Q: What does MACE-MPA-0 (machine-learned potential) give for Pd4Al3Ga (Im-3m)?
A: The energy of formation is -0.80 eV/atom.

Q: What does MACE-MPA-0 (machine-learned potential) give for CdPbTeO6 (P312)?
A: The energy of formation is -1.15 eV/atom.

Q: What does DFT (LDA) give for Bi3In6Te2Se (#12) (remark: doubtful: it includes the strain energy of another functional's geometry)?
A: The energy of formation is -0.14 eV/atom.

Q: What does DFT-HSE06 give for post-perovskite MgGeO3?
A: The energy of formation is -2.06 eV/atom.
Experiment gives MgGeO3 (phase not stated) a formation enthalpy of -1208.3 kJ/mol (298 K).

Task: estimate the DFT-PBEsol result for Au2FeMn3C2 (#6).
Answer: energy of formation -0.03 eV/atom

Task: estimate the SevenNet-l3i5+D3(BJ) (machine-learned potential) result for SnLi2Rb2O4 (#12).
Answer: energy of formation -1.78 eV/atom

Q: What does DFT-PBEsol give for GaAlIn2Te4 (#5)?
A: The energy of formation is -0.23 eV/atom.

Q: What does mBEEF give for TaAg3S2Te2 (#5)?
A: The energy of formation is -0.34 eV/atom.

Task: estimate the PET-OMat-S+D3(BJ) (machine-learned potential) result for arsenopyrite-type RuSbTe.
Answer: energy of formation -0.36 eV/atom

Task: estimate the AM05 result for MnGa2Sn6 (P-62m) (remark: not the ground state).
Answer: energy of formation 0.04 eV/atom

Q: What does DFT-PBEsol give for ZnMg2SSe2 (#156)?
A: The energy of formation is -1.07 eV/atom.

Q: What does DFT-HSE06 give for BaMnZnF6 (P312)?
A: The energy of formation is -3.16 eV/atom.

Q: What does TM give for Ni2Nb (#71)?
A: The energy of formation is -0.23 eV/atom.

Q: What does DFT-r2SCAN give for In2TeSSe (#9)?
A: The energy of formation is -0.61 eV/atom.

Task: estimate the DFT-HSE06 result for InTi4SiN2 (#187).
Answer: energy of formation -1.21 eV/atom

Task: estimate the MS1 result for ZnCd3Se4 (#115).
Answer: energy of formation -0.62 eV/atom